Computed values

Fe2Pt3Co3 (space group P-4m2); PBE; density of states within about 0.4 eV of the Fermi level 0.932 states/eV per atom; spin polarisation near the Fermi level -47.44 %; largest spin moment on one atom 3.000 μB
CMoTi (space group No. 156), substitutional boron impurity at the carbon site, substitution level 1/9; PBE; density of states within about 0.4 eV of the Fermi level 0.656 states/eV per atom
Hf3Si8Ta (space group No. 21), neutral silicon vacancy (next to 4 Hf, 9 Si and 1 Ta), 24-atom supercell; PBE; density of states within about 0.4 eV of the Fermi level 0.365 states/eV per atom
hexagonal Sc3In (space group P63/mmc), Pb substituting for In, 16.7% Pb; PBE (remark: doubtful); density of states within about 0.4 eV of the Fermi level 1.431 states/eV per atom
Pb2TiVO6 (space group P4/mmm), As substituting for O (site 1 of 5), 16.7% As; WC; density of states within about 0.4 eV of the Fermi level 0.216 states/eV per atom
Pd3Si2Ti2 (space group No. 160), substitutional hafnium impurity at the titanium site (11-fold site), substitution level 1/8; PBEsol; density of states within about 0.4 eV of the Fermi level 0.442 states/eV per atom
C15 CaRh2; r2SCAN+rVV10; density of states within about 0.4 eV of the Fermi level 0.894 states/eV per atom
Na2Ti2Sb2O (space group I4/mmm), Li substituting for Na, 1 in 10; PBEsol; density of states within about 0.4 eV of the Fermi level 0.487 states/eV per atom
Au6HfIn6Zr3 (space group No. 121), substitutional tin impurity at the indium site (next to 4 Au, 2 Hf, 4 In and 2 Zr), with 16.7% tin; optB88-vdW; density of states within about 0.4 eV of the Fermi level 0.587 states/eV per atom
AlO4V2 (space group No. 141), neutral vanadium vacancy, 28-atom supercell; r2SCAN; density of states within about 0.4 eV of the Fermi level 0.219 states/eV per atom; spin polarisation near the Fermi level 8.70 %; net spin moment of the cell 1.046 μB; largest spin moment on one atom 1.805 μB
rock-salt GaTe (space group No. 225), neutral tellurium vacancy, 32-atom supercell; revPBE; density of states within about 0.4 eV of the Fermi level 0.398 states/eV per atom
NbS2Sn (space group No. 194); PBE; density of states within about 0.4 eV of the Fermi level 0.346 states/eV per atom
MoN2Ta (space group No. 156); PBE; density of states within about 0.4 eV of the Fermi level 0.327 states/eV per atom
PtZn2 (space group Fm-3m), neutral Zn vacancy, 24-atom cell; r2SCAN; density of states within about 0.4 eV of the Fermi level 0.276 states/eV per atom
AgInLi2 (space group No. 216), neutral silver-on-lithium antisite (next to 4 Ag and 4 Li), 32-atom supercell; r2SCAN; density of states within about 0.4 eV of the Fermi level 0.318 states/eV per atom
Co4NbTi (space group No. 216), neutral titanium-on-cobalt antisite, 24-atom supercell; PBEsol; density of states within about 0.4 eV of the Fermi level 1.359 states/eV per atom